Computed values

At the r²SCAN level, Pt4TiSi3 (Cmm2, #35) shows a density of 12.65 g/cm³, a mean distance to the nearest neighbour of 2.510 Å and a lattice constant c of 5.127 Å.
According to PET-OMat-S (machine-learned potential), the (001) surface of PdAu2Sn2 (C2/c) (13.1 Å film) has a surface energy of 0.7 J/m².
According to HSE, a (010)-oriented surface of LaTaN2O (Pbcm, #57) (slab thickness = 11.2 Å) has an ionization potential of 5.8 eV.
According to GGA-PBEsol, a neutral B vacancy defect in InAl2BP4 (R3m, #160) (periodic cell with 32 atoms) (remark: doubtful) has a net spin moment of the cell of 0.497 μB and a largest spin moment on one atom of 0.050 μB.